DFT results

We ran GGA-PBEsol on orthorhombic Mg-Pd compound MgPd<sub>2</sub> (001) (space group Pnma) (8.1 Å thick film) and found that its surface energy is 1.58 J/m².

When monoclinic Y-Fe-Ag compound Y<sub>3</sub>FeAg (010) (space group P2<sub>1</sub>/m) (3.8 Å thick film) is calculated with r²SCAN, the surface energy is 1.08 J/m².

We ran DFT-LDA on the (001) surface of MnFe2Pt8 (space group C2/m) (11.8 Å film) (remark: doubtful: it includes the strain energy of another functional's geometry) and found that its surface energy is 2.54 J/m².

We ran EAM (force field) on the (100) surface of Ti5Au2Al (space group I4/mmm) (10.0 Å film) and found that its surface energy is 1.17 J/m².

When monoclinic yttrium zirconium selenide YZrSe<sub>3</sub> (010) (space group P2<sub>1</sub>/m) (5.7 Å thick film) is calculated with r²SCAN, the surface energy is 0.77 J/m².

We ran CHGNet 0.3.0 (machine-learned potential) on the (11-20) surface of Th2N2S (space group P-3m1) (4.0 Å film) and found that its surface energy is 0.75 J/m².

When tetragonal Sr-Hf-Pt compound SrHfPt (100) (space group P4/nmm) (7.0 Å thick film) is calculated with DFT-LDA (remark: doubtful: it includes the strain energy of another functional's geometry), the surface energy is 1.49 J/m².

When the (010) surface of InAl2Sb3 (space group Cc) (6.7 Å film) is calculated with HSE, the surface energy is 0.56 J/m².

When monoclinic ordered Mg<sub>0.2</sub>Cd<sub>0.8</sub>Se<sub>0.2</sub>Te<sub>0.8</sub> (010) (space group Cm) (6.8 Å thick film) is calculated with r²SCAN, the surface energy is 0.32 J/m².

We ran r2SCAN+SOC on rock-salt InAs (110) (4.0 Å thick film) and found that its surface energy is 0.46 J/m². Measurements on InAs (F-43m) find a surface energy of 0.43 J/m² (single crystal, (110) face, indentation).

We ran MACE-MPA-0 (machine-learned potential) on trigonal calcium tin oxide Ca<sub>6</sub>Sn<sub>2</sub>O (0001) (space group P-3m1) (11.3 Å thick film) and found that its surface energy is 0.57 J/m².

We ran SCAN on trigonal Ba<sub>2</sub>NH (11-20) (space group P-3m1) (3.9 Å thick film) (remark: doubtful: it includes the strain energy of another functional's geometry) and found that its surface energy is 0.36 J/m².

We ran r²SCAN on tetragonal ordered Hf<sub>0.5</sub>Zr<sub>0.5</sub>Si (110) (space group P4/mmm) (10.6 Å thick film) and found that its surface energy is 1.08 J/m².

We ran HSE on tetragonal Zn<sub>2</sub>OSe (110) (space group I-42d) (5.4 Å thick film) and found that its surface energy is 0.48 J/m².

When the (11-20) surface of FeCoPt (space group P-6m2) (10.2 Å film) is calculated with r²SCAN, the surface energy is 1.99 J/m².

When rhombohedral vanadium ruthenium germanide V<sub>2</sub>Ru<sub>3</sub>Ge<sub>2</sub> (11-20) (space group R3m) (10.4 Å thick film) is calculated with HSE (remark: doubtful: it includes the strain energy of another functional's geometry), the surface energy is 2.46 J/m².

When tetragonal Gd-Ag compound GdAg<sub>2</sub> (101) (space group I4/mmm) (13.7 Å thick film) is calculated with HSE (remark: doubtful: it includes the strain energy of another functional's geometry), the surface energy is 1.24 J/m².

When rhombohedral CuGePS (11-20) (space group R3m) (5.6 Å thick film) is calculated with GGA-PBEsol, the surface energy is 0.72 J/m².

We ran GGA-PBEsol on hexagonal hafnium platinum aluminum germanide Hf<sub>3</sub>PtAl<sub>3</sub>Ge<sub>2</sub> (10-10) (space group P-62m) (5.9 Å thick film) and found that its surface energy is 1.53 J/m².

When tetragonal Fe-Co-Ni compound Fe<sub>5</sub>Co<sub>4</sub>Ni (110) (space group P4/m) (8.8 Å thick film) is calculated with HSE (remark: doubtful: it includes the strain energy of another functional's geometry), the surface energy is 2.66 J/m².

When tetragonal Li<sub>2</sub>EuGeS<sub>4</sub> (100) (space group I-42m) (6.5 Å thick film) is calculated with HSE (remark: doubtful: it includes the strain energy of another functional's geometry), the surface energy is 0.37 J/m².

We ran DFT-LDA on the (110) surface of Sr2MgSn (space group Fm-3m) (14.2 Å film) (remark: doubtful: it includes the strain energy of another functional's geometry) and found that its surface energy is 0.63 J/m².

When the (110) surface of ZrRuNiIn (space group F-43m) (4.5 Å film) is calculated with BEEF-vdW (remark: doubtful: it includes the strain energy of another functional's geometry), the surface energy is 1.43 J/m².

When orthorhombic Pd-In compound Pd<sub>2</sub>In (001) (space group Pnma) (8.2 Å thick film) is calculated with GGA-PBEsol, the surface energy is 1.44 J/m².

We ran MACE-MPA-0 (machine-learned potential) on orthorhombic AlAsO<sub>4</sub> (100) (space group Cmmm) (9.0 Å thick film) and found that its surface energy is 1.84 J/m².

We ran GAM on orthorhombic zirconium germanide ZrGe (010) (space group Cmcm) (20.1 Å thick film) (remark: doubtful: it includes the strain energy of another functional's geometry) and found that its surface energy is 1.78 J/m².

We ran PET-OMat-S (machine-learned potential) on orthorhombic Nb<sub>3</sub>AsP<sub>2</sub> (100) (space group Fdd2) (3.6 Å thick film) and found that its surface energy is 1.88 J/m².

When hexagonal vanadium molybdenum silicide VMoSi (10-10) (space group P-62m) (5.7 Å thick film) is calculated with GGA-PBEsol, the surface energy is 2.79 J/m².

We ran r²SCAN on hexagonal Ba-Au-Bi compound BaAu<sub>3</sub>Bi<sub>3</sub> (0001) (space group P6<sub>3</sub>/m) (9.6 Å thick film) (remark: doubtful: it includes the strain energy of another functional's geometry) and found that its surface energy is 0.47 J/m².

When monoclinic Ti-Pt-Zn compound Ti<sub>2</sub>Pt<sub>3</sub>Zn (100) (space group C2/m) (8.2 Å thick film) is calculated with HSE (remark: doubtful: it includes the strain energy of another functional's geometry), the surface energy is 1.92 J/m².

When orthorhombic ordered Mg<sub>0.5</sub>Cd<sub>0.5</sub>O (100) (space group Pmmn) (9.4 Å thick film) is calculated with HISS (remark: doubtful: it includes the strain energy of another functional's geometry), the surface energy is 1.78 J/m².

When rhombohedral ZnAlAsS (11-20) (space group R3m) (5.9 Å thick film) is calculated with PET-OMAD-S+D3(BJ) (machine-learned potential), the surface energy is 0.92 J/m².